monoclinic CdZn5S3Se3 (#8) was studied in LDA, where its length of lattice vector a equals 19.34 Å, its b equals 3.881 Å, its c-axis length equals 6.756 Å, its crystal density equals 5.094 g cm⁻³, its mean nearest-neighbour distance equals 2.356 Å and its lattice parameter β (conventional cell) equals 96.75 °.